Calculated properties

formula  symmetry  method  result
Ba2MgAu2  Ibam, no. 72  r2SCAN  CIELAB lightness 83; a* coordinate in CIELAB color space -2; color parameter b* 9; chroma C* 10
(ClO2)BF4  Cc, no. 9  r2SCAN+rVV10  average Bader volume per B atom 1.0 Å^3; average Bader volume per Cl atom 10.3 Å^3; average Bader volume per O atom 15.1 Å^3; average Bader volume per F atom 14.5 Å^3
Cr3Ni  Pm-3n  r2SCAN  d_NN(Cr–Cr) 2.30 Å; nearest-neighbour bond length d(Cr–Ni) 2.57 Å
sulfuric acid (H2SO4)  P21/c, no. 14  r2SCAN+rVV10  average H Bader charge 0.68 e; average S Bader charge 4.05 e; average O Bader charge -1.35 e
Ca2RhPt2  Immm, no. 71  r2SCAN  DOS(E_F) 0.33 per eV per atom
Sr2NiGe  R3m  r2SCAN+rVV10  N_4d(E_F) of Sr in states/(eV·Sr atom) 0.55; N_3d(E_F) of Ni in states/(eV·Ni atom) 0.80; N_4s(E_F) of Ge in states/(eV·Ge atom) 0.026; N_4p(E_F) of Ge in states/(eV·Ge atom) 0.92
Na3Np2HfS6  C2/m, no. 12  HSE06  calculated energy band gap 0.0 eV
Ba2SrGa2O6  I4/mmm  HSE06  calculated direct band gap 3.23 eV; calculated E_g^SOC 2.65 eV